monoclinic Sn2TiTe2Se4 (space group C2/m, monoclinic), (001) plane strained biaxially by -3% by DFT-r2SCAN → DOS within ~0.2 eV of E_F 0.372 states/eV per atom
tetragonal niobium tantalum germanide (NbTaGe) (space group I4/mmm, tetragonal) by SCAN+rVV10 → DOS within ~0.2 eV of E_F 0.517 states/eV per atom
fluorite-type purple plague by DFT-PBEsol → DOS within ~0.2 eV of E_F 0.304 states/eV per atom, average v_F 10.93 10⁵ m/s, G_H 41.84 GPa, VRH-averaged elastic modulus E 112.0 GPa, single-crystal elastic constant C11 154.8 GPa, single-crystal elastic constant C12 96.00 GPa
orthorhombic intermetallic Y4Pt3Ga (space group Pmm2, orthorhombic) by DFT-r2SCAN → DOS within ~0.2 eV of E_F 0.660 states/eV per atom
PbWS2Se2 (space group P-3m1) by DFT-HSE06 → DOS within ~0.2 eV of E_F 0.266 states/eV per atom
tetragonal intermetallic CrFe5Al2 (space group I4/mmm, tetragonal) by DFT-PBEsol → DOS within ~0.2 eV of E_F 0.898 states/eV per atom, spin polarization ratio near the Fermi energy 39.13 %, G_H 115.4 GPa, VRH-averaged elastic modulus E 294.9 GPa, single-crystal elastic constant C11 396.8 GPa, single-crystal elastic constant C12 84.92 GPa
V5Ta (space group P-62m) by LAK → DOS within ~0.2 eV of E_F 1.530 states/eV per atom
monoclinic intermetallic Ni2CuAl5 (space group P2, monoclinic) by DFT-PBEsol → DOS within ~0.2 eV of E_F 0.326 states/eV per atom